Calculated properties

Task: estimate the hybrid DFT (HSE06) result for AlBa<sub>3</sub>S<sub>4</sub>Cl (space group Pnma, no. 62).
Answer: calculated VBM–CBM gap 4.23 eV

Task: estimate the DFT (r2SCAN) result for Pd<sub>2</sub>La<sub>2</sub>Ca (space group P4/mbm, no. 127).
Answer: calculated VBM–CBM gap 0.00 eV

Task: estimate the hybrid DFT (HSE06) result for NiMg<sub>2</sub>Si (space group P6<sub>3</sub>/mmc, no. 194).
Answer: calculated VBM–CBM gap 0.00 eV

Task: estimate the hybrid DFT (HSE06) result for Ba4MgGe2N6 (space group Fddd).
Answer: calculated VBM–CBM gap 2.82 eV

Q: What does DFT (r2SCAN) give for Cu6TiGeSe8 (space group F-43m)?
A: The calculated VBM–CBM gap is 0.00 eV.

Q: What does hybrid DFT (HSE06) give for Fe<sub>5</sub>K<sub>7</sub>S<sub>10</sub> (space group C2/c, no. 15)?
A: The calculated VBM–CBM gap is 2.34 eV.

Task: estimate the hybrid DFT (HSE06) result for V<sub>2</sub>Ti<sub>2</sub>AlN<sub>3</sub> (space group P6<sub>3</sub>/mmc, no. 194).
Answer: calculated VBM–CBM gap 0.00 eV

Q: What does r2SCAN+U give for CoNiFrF<sub>6</sub> (space group Imma, no. 74)?
A: The calculated VBM–CBM gap is 1.12 eV.

Task: estimate the hybrid DFT (HSE06) result for CeKPo<sub>2</sub> (space group R-3m, no. 166).
Answer: calculated VBM–CBM gap 1.94 eV

Task: estimate the DFT (r2SCAN) result for Ti<sub>3</sub>Zr<sub>2</sub>Si<sub>4</sub> (space group P2<sub>1</sub>/c, no. 14).
Answer: calculated VBM–CBM gap 0.00 eV

Task: estimate the DFT (r2SCAN) result for CrMn<sub>3</sub>Se<sub>6</sub> (space group R-3, no. 148).
Answer: calculated VBM–CBM gap 0.00 eV

Q: What does hybrid DFT (HSE06) give for tetragonal KN<sub>3</sub> (space group I4/mcm, no. 140)?
A: The calculated VBM–CBM gap is 5.53 eV.

Q: What does hybrid DFT (HSE06) give for CeNa<sub>2</sub>KI<sub>6</sub> (space group R3, no. 146)?
A: The calculated VBM–CBM gap is 4.30 eV.

Q: What does DFT (r2SCAN) give for PuPaN<sub>2</sub>Se (space group I4mm, no. 107)?
A: The calculated VBM–CBM gap is 0.29 eV.

Task: estimate the DFT (r2SCAN) result for Fe<sub>2</sub>Dy<sub>3</sub>Si<sub>3</sub> (space group Cmcm, no. 63) (remark: 4f levels left out).
Answer: calculated VBM–CBM gap 0.00 eV

Task: estimate the DFT (r2SCAN) result for Sc4Cu2AuZn (space group R-3m).
Answer: calculated VBM–CBM gap 0.00 eV